{"compound": "WSSe", "space_group": "P3m1, No. 156", "system": "nanosheet, 4 layers", "method": "r²SCAN+D3(BJ)", "average nearest-neighbor distance ⟨d_NN⟩ [angstrom]": 2.450, "height difference Δz between the highest and lowest atoms [angstrom]": 22.30, "average layer spacing d_avg [angstrom]": 6.337}
{"compound": "Ta₂S₅ (tantalum sulfide)", "space_group": "Pmmn, No. 59", "system": "(0 1 0) face, 7.3 Å film", "method": "DFT-PBEsol", "average nearest-neighbor distance ⟨d_NN⟩ [angstrom]": 2.272, "vertical distance between the film's topmost and bottommost nuclei [angstrom]": 5.799, "shortest nearest-neighbor distance [angstrom]": 2.176}
{"compound": "bcc Fe", "space_group": "Im-3m", "system": "(110) surface, 5.9 Å film", "method": "DFT-PBEsol", "average nearest-neighbor distance ⟨d_NN⟩ [angstrom]": 2.427, "vertical distance between the film's topmost and bottommost nuclei [angstrom]": 3.999, "shortest nearest-neighbor distance [angstrom]": 2.427}
{"compound": "lutetium orthotantalate (LuTaO₄)", "space_group": "Pc, No. 7", "system": "(0 1 0) face, 15.1 Å film", "method": "DFT (LDA)", "average nearest-neighbor distance ⟨d_NN⟩ [angstrom]": 1.956, "vertical distance between the film's topmost and bottommost nuclei [angstrom]": 14.61, "shortest nearest-neighbor distance [angstrom]": 1.832}
{"compound": "arsenic (As)", "space_group": "Cmce, No. 64", "system": "nanosheet, 2 layers", "method": "r²SCAN+D3(BJ)", "average nearest-neighbor distance ⟨d_NN⟩ [angstrom]": 2.469, "height difference Δz between the highest and lowest atoms [angstrom]": 7.917, "average layer spacing d_avg [angstrom]": 5.540}
{"compound": "aluminium monoxycarbide (Al₂CO)", "space_group": "P6̄m2, No. 187", "system": "(112̄0) face, 6.9 Å film", "method": "DFT (LDA)", "average nearest-neighbor distance ⟨d_NN⟩ [angstrom]": 1.910, "vertical distance between the film's topmost and bottommost nuclei [angstrom]": 5.528, "shortest nearest-neighbor distance [angstrom]": 1.863}
{"compound": "cubic aluminum monophosphide", "system": "(1 1 0) face, 7.7 Å film", "method": "DFT-PBEsol", "average nearest-neighbor distance ⟨d_NN⟩ [angstrom]": 2.335, "vertical distance between the film's topmost and bottommost nuclei [angstrom]": 6.204, "shortest nearest-neighbor distance [angstrom]": 2.326}
{"compound": "hafnium(IV) silicate (HfSiO₄)", "space_group": "F4̄3m, No. 216", "system": "(1 1 0) face, 8.7 Å film", "method": "DFT-PBEsol", "average nearest-neighbor distance ⟨d_NN⟩ [angstrom]": 1.669, "vertical distance between the film's topmost and bottommost nuclei [angstrom]": 8.677, "shortest nearest-neighbor distance [angstrom]": 1.544}